At the DFT-r2SCAN level, LiZnPO4 (I-4) shows a reciprocal of the direction-averaged inverse hole effective mass of 2.764 mₑ. At the DFT-PBEsol level, Ga5AlP4Sb2 (Pmm2) shows a reciprocal of the direction-averaged inverse hole effective mass of 0.238 mₑ, a Voigt–Reuss–Hill shear modulus of 42.67 GPa, an aggregate Young's modulus Y (VRH) of 106.8 GPa, a Poisson's ratio (Hill) of 0.252 and an empirical Vickers hardness estimate of 6.443 GPa. At the r2SCAN+rVV10 level, Mo3S5Se (R3) (remark: doubtful) shows a reciprocal of the direction-averaged inverse hole effective mass of 1.171 mₑ. At the DFT-r2SCAN level, CaIn2O4 (P21/m) shows a reciprocal of the direction-averaged inverse hole effective mass of 1.850 mₑ and a Γ-point frequency of the computational cell's topmost phonon branch of 582.1 cm-1. According to MS-PBEl, Ba2SnOS3 (Immm) (remark: doubtful) has a reciprocal of the direction-averaged inverse hole effective mass of 1.447 mₑ. According to DFT (LDA), Cs2SrCd2S4 (C2/m) has a reciprocal of the direction-averaged inverse hole effective mass of 0.853 mₑ. At the DFT (LDA) level, MgHgS2 (Pmn21) shows a reciprocal of the direction-averaged inverse hole effective mass of 0.806 mₑ, a Voigt–Reuss–Hill shear modulus of 20.77 GPa, an aggregate Young's modulus Y (VRH) of 56.08 GPa, a Poisson's ratio (Hill) of 0.350 and a polycrystalline longitudinal sound velocity of 3.978 km/s. According to DFT (LDA), Ca2AuP (Fm-3m) (remark: doubtful: the gap is so narrow that the bands may be inverted) has a reciprocal of the direction-averaged inverse hole effective mass of 0.064 mₑ. According to AK13, YAlWO6 (P312) has a reciprocal of the direction-averaged inverse hole effective mass of 2.243 mₑ. At the DFT-r2SCAN level, Rb2TlNO4 (Imm2) (remark: doubtful) shows a reciprocal of the direction-averaged inverse hole effective mass of 2.234 mₑ. According to TASK, ordered RbSbS0.5TeSe0.5 (P1) (remark: doubtful) has a reciprocal of the direction-averaged inverse hole effective mass of 1.788 mₑ. According to r2SCAN+D3(BJ)-ATM, Sn2GeS3Se3 (P3m1) has a reciprocal of the direction-averaged inverse hole effective mass of 0.630 mₑ. According to BEEF-vdW, YSc6AlN8 (Cmmm) (remark: doubtful: the gap is so narrow that the bands may be inverted) has a reciprocal of the direction-averaged inverse hole effective mass of 0.355 mₑ. At the WC level, ZnSiN2 (R-3m) shows a reciprocal of the direction-averaged inverse hole effective mass of 0.673 mₑ. According to DFT-r2SCAN, ZnAlInO4 (Imma) (remark: doubtful) has a reciprocal of the direction-averaged inverse hole effective mass of 1.367 mₑ. At the BEEF-vdW level, ordered InSiTe0.5S2.5 (Cm) shows a reciprocal of the direction-averaged inverse hole effective mass of 0.931 mₑ and an energy relative to the composition-weighted average of InSiTe3 and InSiS3 in their P-31m forms of 11.92 meV per atom. At the LDA+U level, Cu2CdTiS2Se2 (Fmm2) shows a reciprocal of the direction-averaged inverse hole effective mass of 0.767 mₑ. At the DFT-r2SCAN level, Pb2HfSnO6 (Imm2) shows a reciprocal of the direction-averaged inverse hole effective mass of 1.653 mₑ. At the DFT-HSE06 level, KTlAg4Nb2S8 (Pm) (remark: doubtful) shows a reciprocal of the direction-averaged inverse hole effective mass of 1.461 mₑ. According to DFT-PBEsol, CsLiZnO2 (I-4m2) (remark: doubtful) has a reciprocal of the direction-averaged inverse hole effective mass of 2.066 mₑ. According to DFT-PBEsol, Rb3TaSeTe3 (R3m) has a reciprocal of the direction-averaged inverse hole effective mass of 0.813 mₑ, an elastic stiffness constant C11 of 16.10 GPa, an elastic stiffness constant C12 of 9.96 GPa, an elastic stiffness constant C13 of 8.97 GPa and an elastic stiffness constant C33 of 23.97 GPa. According to DFT-PBEsol, Ba2YAgO4 (P4/mmm) has a reciprocal of the direction-averaged inverse hole effective mass of 0.811 mₑ. According to DFT-PBEsol, YRhH6 (R-3m) has a reciprocal of the direction-averaged inverse hole effective mass of 0.224 mₑ. According to DFT-r2SCAN, SrGeF6 (Fm-3m) (remark: doubtful: two programs disagree under PBEsol) has a reciprocal of the direction-averaged inverse hole effective mass of 6.630 mₑ. According to DFT (LDA), AlAsO4 (P2/c) (remark: doubtful) has a reciprocal of the direction-averaged inverse hole effective mass of 1.079 mₑ. According to r2SCAN+rVV10, AlSiTe (R-3m) has a reciprocal of the direction-averaged inverse hole effective mass of 0.348 mₑ. According to DFT (LDA), Na2ScPS4 (P2/m) has a reciprocal of the direction-averaged inverse hole effective mass of 0.335 mₑ. According to DFT-PBEsol, LiBrF4 (I-4) has a reciprocal of the direction-averaged inverse hole effective mass of 5.241 mₑ, a Voigt–Reuss–Hill shear modulus of 4.24 GPa, an aggregate Young's modulus Y (VRH) of 10.87 GPa, an elastic stiffness constant C11 of 26.62 GPa and an elastic stiffness constant C12 of -4.13 GPa. At the HISS level, ordered Mg0.25Cd0.25Hg0.5Te (P-42m) shows a reciprocal of the direction-averaged inverse hole effective mass of 0.212 mₑ and an energy relative to the composition-weighted average of MgCd3Te4 and MgHg3Te4 in their P-43m forms of 1.459 meV per atom. According to DFT-r2SCAN, RaPbSe2 (R-3m) (remark: doubtful: two programs disagree under PBEsol) has a reciprocal of the direction-averaged inverse hole effective mass of 0.598 mₑ. At the mBEEF level, HgIn2TeSe3 (Cm) (remark: doubtful) shows a reciprocal of the direction-averaged inverse hole effective mass of 0.301 mₑ. At the DFT-r2SCAN level, ordered LaAlSe1.5S0.5 (Pm) shows a reciprocal of the direction-averaged inverse hole effective mass of 0.523 mₑ and a Γ-point frequency of the computational cell's topmost phonon branch of 358.6 cm-1.